First-principles data

Task: estimate the rev-vdW-DF2 result for O-for-Cl substitution in a freestanding monolayer of BiOCl (remark: not checked against measurements).
Answer: formation energy when neutral (from O2 gas and Cl2 gas) 2.21 eV

Task: estimate the DFT-r2SCAN result for a Zn atom (bonded to 5 O; 3.98 Å from the defect) at an O vacancy (charge 0; the missing O was bonded to 1 In, 1 Ga and 2 Zn; nearest metals Ga at 1.5 Å, In at 2.0 Å, Zn at 2.1 Å, Zn at 2.8 Å and Zn at 2.9 Å) in amorphous In-Ga-Zn oxide (In:Ga:Zn = 5:1:6) (remark: such values missed their lab check; a learned potential made the glass).
Answer: quadrupole coupling C_Q of ⁶⁷Zn 17.0 MHz and field-gradient asymmetry η 0.35

Q: What does DFT-PBEsol give for diffusion of the interstitial H along the Σ5 (310)[001] symmetric tilt grain boundary in diamond-cubic Si (q = 0 e) (remark: not checked against measurements)?
A: The segregation energy from the same defect in bulk Si (negative if bound) is -0.41 eV.

Task: estimate the r2SCAN-D4//ωB97X-D3(BJ) result for the gas-phase oxidative addition Rh(acac) + N2H4 → Rh(acac)(NH2)2 (acac: acetylacetonate) (remark: the same calculation in ωB97M-V missed its lab check on activation energies; a ground state's spin is unsure).
Answer: activation enthalpy at 298 K (from separated reactants, triplet path) -48.0 kJ/mol